{"compound": "alpha-cristobalite SiO2 (101) surface carrying 4.9 × 10¹⁴ single silanols/cm²", "system": "band of the rock of CH3 bonded to C (mixed with the rock of CH2 bonded to C and Ru; the higher in wavenumber of 2 such; one mode per cell) at the reacting site after the step O-H* + Ru(EtCp)(dmpd) → O-Ru(dmpd)* + EtCpH (dmpd = 2,4-dimethylpentadienyl), simulation cell of 1.6 nm²", "method": "rev-vdW-DF2", "remark": "not checked against measurements; the product may have lower forms", "IR intensity per cell from the dynamic dipole normal to the surface [km/mol]": 10}